Calculated properties

We ran optB88-vdW//r2SCAN+rVV10 on the reaction [C4H4N]* + Mo(CO)6 → [C4H4N]Mo(CO)5* + CO at a full inhibitor layer of pyrrole (bound by pyrrole → C4H4N* + ½ H2; 4.6 per nm²) on bare Mo(110) surface (1.54 nm² periodic slab model) (remark: not checked against measurements) and found that its energy of the transition state with respect to the separated reactants is 0.33 eV, its reaction barrier from the adsorbed state is 1.03 eV, its reaction energy from the separated reactants to the adsorbed products is -0.15 eV and its reaction energy from the separated reactants to the separated products is -0.12 eV.